DFT results

With r²SCAN molecular dynamics, we obtain for the W PKA in WSe₂ (2H, bonded to 6 Se, 150-atom periodic cell, 0 K, lattice optimised with r2SCAN+rVV10, four-index PKA direction [-1 0.5 0.5 0.29], 24° from the closest bond, path 1.0 Å from the Se atom lying 2.3 Å ahead, ER = 35.7 eV (single run)) a distance of the struck atom from its site (at 8.6 fs) of 0.52 Å, a distance of the struck atom from its site (at 12.52 fs) of 0.74 Å, a distance of the struck atom from its site (at 19.11 fs) of 1.07 Å, a distance of the struck atom from its site (at 28.5 fs) of 1.43 Å, a distance of the struck atom from its site (at 41.65 fs) of 1.87 Å and a distance of the struck atom from its site (at 63.11 fs) of 2.46 Å.